Simulation summary

PBE0-D3(BJ) on r2SCAN+rVV10 geometries predicts that the reaction C=C + NH3 → C(NH2)-CH of one molecule with one C=C bond in a-C:H with 36 at.% H (modeled as C96H54) (at one 1.35 Å bond picked for a low transition state and for a low product, with the attacked C bonded to 1 H and 2 C, and the double bond's other C to 1 H and 2 C at angles of 118° and 126° to the bond) (remark: the same calculation in r2SCAN+rVV10 missed its lab check on reaction energies; the glass is a bond-switching model) has a reaction energy (from the free gas and the empty glass, negative if favourable) of -1.09 eV.